| compound | symmetry | system | method | remark | isotropic ¹¹⁹Sn hyperfine coupling a [MHz] | axial ¹¹⁹Sn hyperfine coupling b (A∥ = a + 2b) [MHz] |
|---|---|---|---|---|---|---|
| alpha-quartz silica | P3221 | Sn_Si-S_O associate, charge +1, spin 1/2, about C1 symmetry, nucleus: Sn with 3 O at 1.88 to 1.91 Å and 1 S at 2.45 Å, part of the defect, 2.45 Å from the atom with the most spin | r2SCAN on HSE06 geometries | the isotropic part lacks core polarization | 167 | 10.8 |
| rutile tin dioxide | - | Ca_Sn center, charge -1, spin 1/2, about Cs symmetry, nucleus: Sn with 6 O at 1.99 to 2.08 Å, 4.77 Å from the atom with the most spin | PBEsol on HSE06 geometries | the isotropic part lacks core polarization | 30.7 | 0.33 |
| cubic indium oxide | - | Sn_In-Mg_In associate, charge +1, spin 1/2, on the In site with 6 O at a mean 2.18 Å and the In site with 6 O at a mean 2.19 Å, about C1 symmetry, nucleus: Sn with 6 O at 2.06 to 2.10 Å, part of the defect, 5.13 Å from the atom with the most spin | DD-PBE0 on HSE06 geometries | the isotropic part lacks core polarization | 3.60 | -0.27 |